Calculated properties

Within RPBE at r2SCAN's lattice, the C self-interstitial neighboring a B substitutional on Si in 4H-SiC [P6₃mc, no. 186] (4H polytype, charge state 0, point group Cs) is found to have a minimum B-C bond distance at the defect site of 1.467 Å.